DFT results

r2SCAN+D3(BJ) predicts that V_Br (q = 0) in Sr₂CuO₂Br₂ in I4/mmm, tetragonal (vs. pure elements, 35 atoms/cell) (remark: doubtful: it includes the strain energy of another functional's geometry) has an E_f of 2.9 eV.